DFT results

HLE17 gives K<sub>2</sub>Te<sub>5</sub> (C2/m) a direction-averaged hole mass m<sub>h</sub> (harmonic mean) of 0.452 m0.
HISS predicts that C4H5NO4S (P-1) (-1% biaxial strain in the (100) plane) has a theoretical minimum direct band gap of 5.460 eV.